Simulation summary

| Compound | Case | Method | Remark | Result |
|---|---|---|---|---|
| polar Pca2_1 Hf0.5Zr0.5O2(001) slab between the (110) faces of two molybdenum electrodes shorted together | 8 cation planes thick, ordered alloy, bcc Mo strained to fit the film, abrupt single-domain model, polarization counted from cubic fluorite, with 1/6 O added for each outermost cation at its top interface, at the top electrode | LDA on r²SCAN+rVV10 geometries | the same calculation in r2SCAN+rVV10 missed its lab check; includes any change in the interface's bonding | change in the electron barrier on polarization switching (pointing away from the electrode minus toward it) -0.08 eV |
| capacitor at V = 0 (film: wurtzite Al0.67Sc0.33N (0001), both electrodes: TiC (111) with Ti termination) | 8 cation planes thick, ordered alloy with zigzag chains of the rarer cation, rock-salt TiC strained to fit the film, abrupt single-domain model | PBEsol with a finer k-mesh on r²SCAN+rVV10 geometries | the same calculation in r2SCAN+rVV10 missed its lab check; the electrode is strained by up to 7.1%; a band edge is near the Fermi level in r2SCAN+rVV10, so carriers may spill into the film; includes any change in the interface's bonding | change in the electron barrier on polarization switching (pointing away from the electrode minus toward it) 0.39 eV |
| polar Pca2_1 Hf0.5Zr0.5O2(001) slab between the (110) faces of two tungsten electrodes shorted together | 10 cation planes thick, ordered alloy, bcc W strained to fit the film, abrupt single-domain model, polarization counted from cubic fluorite | PBEsol on r²SCAN+rVV10 geometries | the same calculation in r2SCAN+rVV10 missed its lab check; includes any change in the interface's bonding | change in the electron barrier on polarization switching (pointing away from the electrode minus toward it) -0.33 eV |
| short-circuited metal-ferroelectric-metal capacitor of P4mm BaTiO3(001) with RuO2-terminated SrRuO3(001) as the metal | 17 cation planes thick, ending in BaO, cubic perovskite SrRuO3 strained to fit the film, abrupt single-domain model, with Ca in place of all the outermost cations at its top interface, at the bottom electrode | spin-polarized r²SCAN+rVV10 on geometries relaxed without spin | the same calculation in r2SCAN+rVV10 missed its lab check; sensitive to spin; a band edge is near the Fermi level in r2SCAN+rVV10, so carriers may spill into the film; includes any change in the interface's bonding | change in the electron barrier on polarization switching (pointing away from the electrode minus toward it) 0.75 eV |
| short-circuited Ir/o-Hf0.5Zr0.5O2/Ir heterostructure (polar Pca2_1 phase, all layers (001)-oriented) | 8 cation planes thick, ordered alloy, fcc Ir strained to fit the film, abrupt single-domain model, polarization counted from cubic fluorite | RPBE on r²SCAN+rVV10 geometries | the same calculation in r2SCAN+rVV10 missed its lab check; the electrode is strained by up to 7.4%; an electrode reconstructed; includes any change in the interface's bonding | change in the electron barrier on polarization switching (pointing away from the electrode minus toward it) -0.45 eV |
| capacitor at V = 0 (film: wurtzite AlN (0001), both electrodes: TiN (111) with Ti termination) | 8 cation planes thick, rock-salt TiN strained to fit the film, abrupt single-domain model | PBEsol with a finer k-mesh on r²SCAN+rVV10 geometries | the same calculation in r2SCAN+rVV10 missed its lab check; sensitive to spin; includes any change in the interface's bonding | change in the electron barrier on polarization switching (pointing away from the electrode minus toward it) -0.28 eV |
| polar Pca2_1 HfO2(001) slab between the (110) faces of two tungsten electrodes shorted together | 6 cation planes thick, bcc W strained to fit the film, abrupt single-domain model, polarization counted from cubic fluorite | RPBE on r²SCAN+rVV10 geometries | the same calculation in r2SCAN+rVV10 missed its lab check; the film is so thin that its interfaces distort its middle; includes any change in the interface's bonding | change in the electron barrier on polarization switching (pointing away from the electrode minus toward it) -0.25 eV |
| a shorted capacitor of polar (Pca21) Hf0.5Zr0.5O2 (111) between Ru(0001) electrodes | 6 cation planes thick, ordered alloy, hcp Ru strained to fit the film, abrupt single-domain model, polarization counted from cubic fluorite, with La in place of all the outermost cations and 1/2 O removed for each outermost cation at its top interface, at the bottom electrode | RPBE on r²SCAN+rVV10 geometries | the same calculation in r2SCAN+rVV10 missed its lab check; includes any change in the interface's bonding | change in the electron barrier on polarization switching (pointing away from the electrode minus toward it) -0.19 eV |
| a shorted capacitor of polar (Pca21) ZrO2 (111) between Mo(111) electrodes | 6 cation planes thick, bcc Mo strained to fit the film, abrupt single-domain model, polarization counted from cubic fluorite | RPBE on r²SCAN+rVV10 geometries | the same calculation in r2SCAN+rVV10 missed its lab check; the electrode is strained by up to 6.8%; includes any change in the interface's bonding | change in the electron barrier on polarization switching (pointing away from the electrode minus toward it) -0.30 eV |
| polar Pca2_1 ZrO2(001) slab between the (110) faces of two tungsten electrodes shorted together | 6 cation planes thick, bcc W strained to fit the film, abrupt single-domain model, polarization counted from cubic fluorite | TASK on r²SCAN+rVV10 geometries | the same calculation in r2SCAN+rVV10 missed its lab check; the film is so thin that its interfaces distort its middle; includes any change in the interface's bonding | change in the electron barrier on polarization switching (pointing away from the electrode minus toward it) -0.19 eV |
| a shorted capacitor of polar (Pca21) Hf0.5Zr0.5O2 (001) between Cu(001) electrodes | 8 cation planes thick, ordered alloy, fcc Cu strained to fit the film, abrupt single-domain model, polarization counted from cubic fluorite | PBEsol on r²SCAN+rVV10 geometries | the same calculation in r2SCAN+rVV10 missed its lab check; includes any change in the interface's bonding | change in the electron barrier on polarization switching (pointing away from the electrode minus toward it) -0.04 eV |
| parallel-plate capacitor of wurtzite-type Al0.67Sc0.33N(0001) with both Pt(111) plates grounded | 8 cation planes thick, ordered alloy with zigzag chains of the rarer cation, fcc Pt strained to fit the film, abrupt single-domain model, with 1/3 N removed for each outermost cation at its top interface, at the top electrode | TASK on r²SCAN+rVV10 geometries | the same calculation in r2SCAN+rVV10 missed its lab check; includes any change in the interface's bonding | change in the electron barrier on polarization switching (pointing away from the electrode minus toward it) 1.45 eV |
| WN/o-HfO2/WN stack in short circuit ((001)-oriented Pca2_1 film, N-terminated (0001) electrodes) | 8 cation planes thick, NiAs-type WN strained to fit the film, abrupt single-domain model, polarization counted from cubic fluorite | LDA on r²SCAN+rVV10 geometries | the same calculation in r2SCAN+rVV10 missed its lab check; the electrode is strained by up to 6.7%; an electrode reconstructed; includes any change in the interface's bonding | change in the electron barrier on polarization switching (pointing away from the electrode minus toward it) -2.32 eV |
| short-circuited capacitor of tetragonal P4mm BaTiO3(001) with Co-terminated CoAl(001) electrodes | 16 cation planes thick, ending in TiO2 below and BaO above, CsCl-type CoAl strained to fit the film, abrupt single-domain model, at the top electrode | PBEsol with a finer k-mesh on r²SCAN+rVV10 geometries | the same calculation in r2SCAN+rVV10 missed its lab check; carriers spilled into the film in r2SCAN+rVV10, so barriers and fields reflect a pinned band edge, not the interface; sensitive to spin; includes any change in the interface's bonding | change in the electron barrier on polarization switching (pointing away from the electrode minus toward it) 0.53 eV |
| metal-ferroelectric-metal stack of (001)-oriented P4mm BaTiO3 and Ir(001) electrodes at zero bias | 17 cation planes thick, ending in TiO2, fcc Ir strained to fit the film, abrupt single-domain model | RPBE on r²SCAN+rVV10 geometries | the same calculation in r2SCAN+rVV10 missed its lab check; carriers spilled into the film in r2SCAN+rVV10, so barriers and fields reflect a pinned band edge, not the interface; includes any change in the interface's bonding | change in the electron barrier on polarization switching (pointing away from the electrode minus toward it) 0.61 eV |
| a shorted capacitor of polar (Pca21) HfO2 (001) between N-ended ZrN(111) electrodes | 8 cation planes thick, rock-salt ZrN strained to fit the film, abrupt single-domain model, polarization counted from cubic fluorite | PBEsol with a finer k-mesh on r²SCAN+rVV10 geometries | the same calculation in r2SCAN+rVV10 missed its lab check; the electrode is strained by up to 6.9%; an electrode reconstructed; includes any change in the interface's bonding | change in the electron barrier on polarization switching (pointing away from the electrode minus toward it) -1.14 eV |
| short-circuited metal-ferroelectric-metal capacitor of P4mm PbZr0.5Ti0.5O3(001) with SrO-terminated SrNbO3(001) as the metal | 17 cation planes thick, ending in (Zr,Ti)O2, ordered alloy, cubic perovskite SrNbO3 strained to fit the film, abrupt single-domain model | PBEsol on r²SCAN+rVV10 geometries | the same calculation in r2SCAN+rVV10 missed its lab check; sensitive to the k-mesh; carriers spilled into the film in r2SCAN+rVV10, so barriers and fields reflect a pinned band edge, not the interface; includes any change in the interface's bonding | change in the electron barrier on polarization switching (pointing away from the electrode minus toward it) 0.77 eV |
| a shorted capacitor of wurtzite Al0.67Sc0.33N (0001) between Al(111) electrodes | 8 cation planes thick, ordered alloy with zigzag chains of the rarer cation, fcc Al strained to fit the film, abrupt single-domain model, with 1/3 N removed and 1/3 O added for each outermost cation at its top interface, at the top electrode | PBEsol with a finer k-mesh on r²SCAN+rVV10 geometries | the same calculation in r2SCAN+rVV10 missed its lab check; an electrode reconstructed; a band edge may be pinned at the Fermi level; includes any change in the interface's bonding | change in the electron barrier on polarization switching (pointing away from the electrode minus toward it) 0.36 eV |
| NbN/o-Hf0.5Zr0.5O2/NbN stack in short circuit ((001)-oriented Pca2_1 film, N-terminated (111) electrodes) | 8 cation planes thick, ordered alloy, rock-salt NbN strained to fit the film, abrupt single-domain model, polarization counted from cubic fluorite | PBEsol with a finer k-mesh on r²SCAN+rVV10 geometries | the same calculation in r2SCAN+rVV10 missed its lab check; an electrode reconstructed; includes any change in the interface's bonding | change in the electron barrier on polarization switching (pointing away from the electrode minus toward it) -1.28 eV |
| (0001)-oriented wurtzite-type AlN between Ti(0001) electrodes at zero bias | 8 cation planes thick, hcp Ti strained to fit the film, single domain | TASK on r²SCAN+rVV10 geometries | the same calculation in r2SCAN+rVV10 missed its lab check; the electrode is strained by up to 5.9%; an interface reacted; includes any change in the interface's bonding | change in the electron barrier on polarization switching (pointing away from the electrode minus toward it) -1.31 eV |
| MoN/o-HfO2/MoN stack in short circuit ((001)-oriented Pca2_1 film, Mo-terminated (0001) electrodes) | 8 cation planes thick, NiAs-type MoN strained to fit the film, abrupt single-domain model, polarization counted from cubic fluorite | LDA on r²SCAN+rVV10 geometries | the same calculation in r2SCAN+rVV10 missed its lab check; the electrode is strained by up to 5.7%; includes any change in the interface's bonding | change in the electron barrier on polarization switching (pointing away from the electrode minus toward it) -0.42 eV |
| a shorted capacitor of tetragonal (P4mm) BaTiO3 (001) between Rh(001) electrodes | 17 cation planes thick, ending in TiO2, fcc Rh strained to fit the film, abrupt single-domain model | r²SCAN+rVV10 | this method missed its lab check; carriers spilled into the film in r2SCAN+rVV10, so barriers and fields reflect a pinned band edge, not the interface; includes any change in the interface's bonding | change in the electron barrier on polarization switching (pointing away from the electrode minus toward it) 0.65 eV; change in the electron barrier on polarization switching (pointing away from the electrode minus toward it, scaled to a thick film) 0.89 eV; effective screening length 0.115 Å |
| NbN/o-HfO2/NbN stack in short circuit ((001)-oriented Pca2_1 film, N-terminated (111) electrodes) | 8 cation planes thick, rock-salt NbN strained to fit the film, abrupt single-domain model, polarization counted from cubic fluorite | LDA on r²SCAN+rVV10 geometries | the same calculation in r2SCAN+rVV10 missed its lab check; an electrode reconstructed; includes any change in the interface's bonding | change in the electron barrier on polarization switching (pointing away from the electrode minus toward it) -0.90 eV |
| short-circuited CoSi2/o-Hf0.5Zr0.5O2/CoSi2 heterostructure (polar Pca2_1 phase, Si-terminated electrodes, all layers (001)-oriented) | 6 cation planes thick, ordered alloy, fluorite-type CoSi2 strained to fit the film, abrupt single-domain model, polarization counted from cubic fluorite | r²SCAN+rVV10 | this method missed its lab check; the electrode is strained by up to 5.1%; the film is so thin that its interfaces distort its middle; includes any change in the interface's bonding | change in the electron barrier on polarization switching (pointing away from the electrode minus toward it) 0.09 eV; change in the electron barrier on polarization switching (pointing away from the electrode minus toward it, scaled to a thick film) 0.09 eV; effective screening length 0.007 Å |
| a shorted capacitor of polar (Pca21) HfO2 (001) between NiO2-ended LaNiO3(001) electrodes | 8 cation planes thick, cubic perovskite LaNiO3 strained to fit the film, abrupt single-domain model, polarization counted from cubic fluorite | spin-polarized r²SCAN+rVV10 on geometries relaxed without spin | the same calculation in r2SCAN+rVV10 missed its lab check; the electrode is strained by up to 6.6%; an electrode reconstructed; a band edge is near the Fermi level in r2SCAN+rVV10, so carriers may spill into the film; includes any change in the interface's bonding | change in the electron barrier on polarization switching (pointing away from the electrode minus toward it) 0.30 eV |
| metal-ferroelectric-metal stack of (001)-oriented P4mm PbTiO3 and Pt(001) electrodes at zero bias | 13 cation planes thick, ending in TiO2, fcc Pt strained to fit the film, abrupt single-domain model | PBEsol on r²SCAN+rVV10 geometries | the same calculation in r2SCAN+rVV10 missed its lab check; a band edge is near the Fermi level in r2SCAN+rVV10, so carriers may spill into the film; includes any change in the interface's bonding | change in the electron barrier on polarization switching (pointing away from the electrode minus toward it) 0.52 eV |
| parallel-plate capacitor of wurtzite-type GaN(0001) with both Cr(110) plates grounded | 8 cation planes thick, bcc Cr strained to fit the film, single domain | LDA on r²SCAN+rVV10 geometries | the same calculation in r2SCAN+rVV10 missed its lab check; an interface reacted; sensitive to spin; carriers spilled into the film in r2SCAN+rVV10, so barriers and fields reflect a pinned band edge, not the interface; includes any change in the interface's bonding | change in the electron barrier on polarization switching (pointing away from the electrode minus toward it) -1.40 eV |
| a shorted capacitor of wurtzite Al0.67Sc0.33N (0001) between N-ended VN(111) electrodes | 8 cation planes thick, ordered alloy with zigzag chains of the rarer cation, rock-salt VN strained to fit the film, abrupt single-domain model | LDA on r²SCAN+rVV10 geometries | the same calculation in r2SCAN+rVV10 missed its lab check; an electrode reconstructed; sensitive to spin; includes any change in the interface's bonding | change in the electron barrier on polarization switching (pointing away from the electrode minus toward it) 0.04 eV |
| short-circuited metal-ferroelectric-metal capacitor of P4mm BaTiO3(001) with SrO-terminated SrVO3(001) as the metal | 17 cation planes thick, ending in TiO2, cubic perovskite SrVO3 strained to fit the film, abrupt single-domain model | PBEsol with a finer k-mesh on r²SCAN+rVV10 geometries | the same calculation in r2SCAN+rVV10 missed its lab check; sensitive to spin; carriers spilled into the film in r2SCAN+rVV10, so barriers and fields reflect a pinned band edge, not the interface; includes any change in the interface's bonding | change in the electron barrier on polarization switching (pointing away from the electrode minus toward it) 0.49 eV |
| capacitor at V = 0 (film: wurtzite Al0.75Sc0.25N (0001), both electrodes: TaN (111) with Ta termination) | 8 cation planes thick, ordered alloy with zigzag chains of the rarer cation, rock-salt TaN strained to fit the film, abrupt single-domain model | RPBE on r²SCAN+rVV10 geometries | the same calculation in r2SCAN+rVV10 missed its lab check; an electrode reconstructed; includes any change in the interface's bonding | change in the electron barrier on polarization switching (pointing away from the electrode minus toward it) -0.22 eV |
| short-circuited metal-ferroelectric-metal capacitor of P4mm PbTiO3(001) with RuO2-terminated SrRuO3(001) as the metal | 9 cation planes thick, ending in PbO, cubic perovskite SrRuO3 strained to fit the film, abrupt single-domain model | TASK on r²SCAN+rVV10 geometries | the same calculation in r2SCAN+rVV10 missed its lab check; the film is so thin that its interfaces distort its middle; includes any change in the interface's bonding | change in the electron barrier on polarization switching (pointing away from the electrode minus toward it) 0.67 eV |
| metal-ferroelectric-metal stack of (001)-oriented P4mm BaTiO3 and Pt(001) electrodes at zero bias | 25 cation planes thick, ending in TiO2, fcc Pt strained to fit the film, abrupt single-domain model | spin-polarized r²SCAN+rVV10 on geometries relaxed without spin | the same calculation in r2SCAN+rVV10 missed its lab check; carriers spilled into the film in r2SCAN+rVV10, so barriers and fields reflect a pinned band edge, not the interface; includes any change in the interface's bonding | change in the electron barrier on polarization switching (pointing away from the electrode minus toward it) 0.60 eV |